Pt9Zn2In [P4/mmm] by DFT-r2SCAN → per-atom electron population of the occupied Pt(5d) states 9.0, mean energy of the filled platinum 5d states measured from the Fermi level -3.25 eV, per-atom electron population of the occupied Zn(3d) states 10, mean energy of the filled zinc 3d states measured from the Fermi level -7.05 eV, per-atom electron population of the occupied In(5s) states 1.2, mean energy of the filled indium 5s states measured from the Fermi level -6.50 eV
Mg4IrSn [P-1] by DFT-r2SCAN → per-atom electron population of the occupied Ir(5d) states 8.6, mean energy of the filled iridium 5d states measured from the Fermi level -2.62 eV, per-atom electron population of the occupied Sn(5s) states 1.8, mean energy of the filled tin 5s states measured from the Fermi level -7.44 eV, per-atom electron population of the occupied Sn(5p) states 4.2, mean energy of the filled tin 5p states measured from the Fermi level -2.41 eV